First-principles data

Calculations on the (131) surface of Ni2GaGe3 (space group C2221) (no spin) with r2SCAN yield a γ_surf of 1.12 J m⁻².